First-principles data

α-cristobalite SiO$_2$(101) surface with 4.9 single silanol groups per nm², band of the symmetric N-C stretch of CH3 bonded to N (mixed with the rock of CH3 bonded to N; Si-N stretch of N bonded to two C and Si; the higher in wavenumber of 2 such; one mode per cell) at the reacting site after the step O-H* + SiMe2(NMe2)2 → O-SiMe(NMe2)2* + CH4, 1.6 nm² supercell | DFT (PBEsol) (remark: not checked against measurements; the product may have lower forms; rough, from few k-points) | infrared intensity (per cell, summed over both in-plane directions) 96 km/mol
hydroxylated ($\bar{1}$11)-oriented monoclinic HfO$_2$ surface with 2.3 × 10¹⁴ terminal and 2.3 × 10¹⁴ bridging OH per cm², band of the Hf-O stretch of O bonded to Hf and Mo (mixed with the antisymmetric Hf-O stretch of O bonded to three Hf and Mo; Mo-O stretch of O bonded to three Hf and Mo; one mode per cell) at the reacting site after the step O-H* + MoO2Cl2 → O-MoO2Cl* + HCl, 1.3 nm² supercell | rev-vdW-DF2 (remark: not checked against measurements; the product may have lower forms) | infrared intensity (per cell, field normal to the surface) 6.7 km/mol
hydrogen-terminated silicon (100)-(2×1) with one hydrogen atom at each end of every dimer, band of the scissor of CH2 bonded to two C (mixed with the antisymmetric deformation of CH3 bonded to O; one mode per cell) at the reacting site after the step Si-H* + Si(nPr)(OMe)3 → Si-Si(nPr)(OMe)2* + MeOH, 1.2 nm² supercell | rev-vdW-DF2 (remark: not checked against measurements; the product may have lower forms) | infrared intensity (per cell, field normal to the surface) 0.6 km/mol
clean Ru(0001), band of the Si-H stretch of SiH bonded to three Ru (one mode per cell) at the reacting site before the step Cl* + SiH3* → SiH3Cl (earlier: SiH3Cl dissociates at its bond to Cl), 1.0 nm² supercell | rev-vdW-DF2 (remark: not checked against measurements) | infrared intensity (per cell, field normal to the surface) 26 km/mol
β-Si$_3$N$_4$(0001) with OH and NH coverages of 6.0 and 6.0 nm⁻², band of the Si-O stretch of OH bonded to Si (mixed with the antisymmetric Si-N stretch of NH bonded to two Si; the lower in wavenumber of 2 such; 6 modes per cell), 1.5 nm² supercell | DFT (PBEsol) (remark: not checked against measurements; rough, from few k-points) | infrared intensity (per cell, summed over both in-plane directions) 1200 km/mol